Simulation summary

When BaSb2Te4 (space group Pnma) is calculated with HSEsol (remark: the crystal is unstable), the energy release (−ΔE) on reactive uptake of O2 is 4.92 eV per molecule.
When VWNi2 (space group P2_1/m) is calculated with r2SCAN, the magnetic moment per atom is 0.03 Bohr magnetons per atom.
When Cu3VS3 (space group R-3) is calculated with r2SCAN+rVV10, the E_f is -0.53 eV atom⁻¹.
When PtRh2Se5 (space group P-1) (nonmagnetic calculation) is calculated with r2SCAN+rVV10, the atomic volume is 19.5 Å3/atom.
When Mn4Fe3S7 (space group Pmmn) is calculated with PBEsol (remark: the magnetic order is undecided), the max. atomic moment is 2.05 μB, the magnetisation μ0M is 0.00 T and the absolute DOS spin polarization at EF is 0.00 %.
When NbO2F (space group Imma) is calculated with r2SCAN, the shear modulus is 81 GPa and the modulus of elasticity is 211 GPa.
When Mg5Rh(CN2)6 (space group C2/m) is calculated with r2SCAN, the E_f is -0.55 eV atom⁻¹.
When NiPt5In2 (space group I4/mmm) is calculated with r2SCAN, the atomic volume is 15.7 Å3/atom.
We ran r2SCAN on Cu3MoO3 (space group C2/m) (nonmagnetic calculation) and found that its atomic volume is 12.7 Å3/atom.
When FeB-type MnB (space group Pnma) is calculated with r2SCAN, the K0 is 271 GPa.
When CuFeO2 (R-3m) is measured, the formation enthalpy is -127.3 kcal/mol (single crystal, 298 K). We ran r2SCAN+U on CuFeO2 (space group Pca2_1) and found that its E_f is -1.15 eV atom⁻¹.
We ran r2SCAN+U on MnZr2O5 (space group Cmcm) and found that its shear modulus is 54 GPa and its modulus of elasticity is 147 GPa.